Simulation summary

Q: What does SevenNet-l3i5 (machine-learned potential) give for GaAlNP [#156] (+1.6% biaxial strain in the (0001) plane, other dimensions held) (remark: without LO-TO splitting)?
A: The highest optical phonon frequency at Γ is 609 cm⁻¹.

Task: estimate the PET-MAD-S 1.6 (machine-learned potential) result for ordered In₀.₂Ga₀.₈P₀.₄As₀.₆ [#160] (remark: without LO-TO splitting).
Answer: highest optical phonon frequency at Γ 367 cm⁻¹

Task: estimate the LDA result for ZrCd₂ [#227] (remark: without LO-TO splitting).
Answer: highest optical phonon frequency at Γ 261 cm⁻¹

Task: estimate the GGA-PBE result for PbCdSTe [R3m] (remark: without LO-TO splitting).
Answer: highest optical phonon frequency at Γ 168 cm⁻¹

Task: estimate the GGA-PBEsol result for GaSbPAs [#160] (remark: without LO-TO splitting).
Answer: highest optical phonon frequency at Γ 368 cm⁻¹

Task: estimate the GGA-PBEsol result for STAS (Sr₃Al₃Si₂TaO₁₄) (remark: without LO-TO splitting).
Answer: highest optical phonon frequency at Γ 976 cm⁻¹

Task: estimate the PET-MAD-S 1.6 (machine-learned potential) result for TiSiC₂ [#186] (remark: without LO-TO splitting).
Answer: highest optical phonon frequency at Γ 841 cm⁻¹

Q: What does MACE-MPA-0 (machine-learned potential) give for LiIrZn₂ [#225] (remark: without LO-TO splitting)?
A: The highest optical phonon frequency at Γ is 343 cm⁻¹.